First-principles data

Crystal & Symmetry & System & Theory & Remark & Result & measured \\
\hline
V$_3$Ru & Immm, no. 71 & - & PBEsol & without LO-TO splitting & highest-frequency Γ mode without LO–TO splitting 312 cm-1 & - \\
LaFe$_2$Si & C2/m, no. 12 & - & r²SCAN & - & average volume per atom 18.8 A^3/atom & - \\
Ag$_2$LaYSe$_4$ & P2/m, no. 10 & - & r2SCAN+D3(BJ) & - & mean high-frequency relative permittivity 7.824; static refractive index n(0) averaged over directions 2.797 & - \\
tungsten trioxide (WO$_3$) & Pbcm, no. 57 & ε_[100] = +1.5%, uniaxial & HSE06 & - & unit-cell parameter a 3.960 angstrom; cell parameter along the b axis 7.614 angstrom; lattice constant c 7.413 angstrom; mass density 6.891 g/cm3; mean distance to the closest neighbouring atom 1.783 angstrom; min. O–1NN distance 1.737 angstrom & unstrained WO3 (monoclinic, P21/c): density = 7.2 g/cm³ \\
Ta$_4$ZrNb & P2/m, no. 10 & - & HSE06 & - & calculated energy band gap 0.00 eV & - \\
Ga$_3$AlN$_3$Sb & Cm, no. 8 & (001) biaxial strain, ε$_∥$ = +2.4%, ε$_⊥$ = 0 & PBEsol & - & lowest ω$_{opt}$(Γ) (< 0 if imaginary) 104.7 cm-1 & - \\
LiSrSb & P4/nmm, no. 129 & - & PET-MAD-S 1.6 (machine-learned potential) & - & G$_H$ 27.42 GPa; polycrystalline Young's modulus (Hill) 65.36 GPa; c$_{11}$ 74.84 GPa; c$_{12}$ 15.56 GPa; c$_{13}$ 23.47 GPa; c$_{33}$ 47.45 GPa & - \\
Zn$_4$Mg$_2$Se$_4$TeS & Cm, no. 8 & - & r²SCAN & - & average volume per atom 24.3 A^3/atom & - \\
KGaGeSeS$_3$ & P1, no. 1 & - & LDA & doubtful: it includes the strain energy of another functional's geometry & formation enthalpy -0.73 eV per atom & - \\
Sc$_3$Hf$_2$AlRh$_6$ & Immm, no. 71 & under biaxial strain of -2.4% in the (010) plane & r²SCAN & - & average volume per atom 16.3 A^3/atom & - \\
Cu$_3$Ag & P$\bar{6}$m2, no. 187 & - & HSE06 & - & density of electronic states g(E) within roughly 0.2 eV on either side of the Fermi level 0.240 states/eV per atom; mean Fermi velocity ⟨v$_F$⟩ 12.90 10⁵ m/s; G$_H$ 36.13 GPa; polycrystalline Young's modulus (Hill) 97.74 GPa; c$_{11}$ 169.4 GPa; c$_{12}$ 97.82 GPa & - \\
NbGa & Cmcm & - & r2SCAN+SOC & - & formation enthalpy -0.42 eV per atom & - \\